DFT results

With LC-ωPBE-D3(BJ)/SMD//B3LYP-D4, we obtain for the aqueous YF2(H2O)-OY(OH)2(H2O) + HF2⁻ reaction (Y–O cleavage, Y2O3 cluster model) (3 additional explicit water molecules, 1 M etchant, pathway in which the metal first binds the incoming group) (remark: this method missed its lab check; the change with temperature is unreliable; another path, with a much lower barrier, may be taken instead; the metal has fewer neighbors than in many solids, so may react far more easily than its film; the metal may hold too few waters; ωB97M-V's barriers on metals are below measured ones; forms with a further bridge, which can be much lower, were left out) a log10 of the Eyring rate per bond in s⁻¹ (80 °C, 1 mol/L of etchant) of 8.7.
With r²SCAN, we obtain for a Zn atom (bonded to 4 O; 3.73 Å from the defect) at an O vacancy holding two H (charge +2; as one H on metal and a hydroxyl; the missing O was bonded to 3 In and 1 Zn; nearest metals Zn at 1.9 Å, In at 2.1 Å, In at 2.2 Å, Ga at 3.7 Å and In at 3.8 Å) in non-crystalline In–Ga–Zn oxide with [In]:[Ga]:[Zn] = 2:1:2 (remark: such values missed their lab check; a learned potential made the glass) a quadrupole coupling C_Q of ⁶⁷Zn of 15.7 MHz and a field-gradient asymmetry η of 0.68.
Calculations on the reaction of the F⁻ anion with In(OH)F(H2O)–NHIn(OH)2(H2O) (model compound for InN) that cleaves the In–N linkage in water (3 additional explicit water molecules, 1 M etchant, pathway in which the metal first binds the incoming group) with ωB97M-V/C-PCM//B3LYP-D4 (remark: this method missed its lab check; the change with temperature is unreliable; the metal has fewer neighbors than in many solids, so may react far more easily than its film; the metal may hold too few waters; ωB97M-V's barriers on metals are below measured ones; forms with a further bridge, which can be much lower, were left out) yield a log10 of the Eyring rate per bond in s⁻¹ (80 °C, 1 mol/L of etchant) of 1.4.
With RPBE on rescaled r2SCAN geometries, we obtain for a suspended 1 nm diameter [0001]-oriented nanowire of TaSi2 (#180) (longitudinal transport at 300 K, one 36-atom Ta12Si24 unit per period) (remark: not checked against measurements; partly reconstructed from the ideal cut) a ballistic conductance of 1.82 G₀, a ballistic conductance per cross-sectional area of 0.175 ×10¹⁵ S/m², a ratio to the bulk's ballistic conductance per area of 0.525 and a ratio to the bulk's conductivity (at the same constant relaxation time) of 0.165.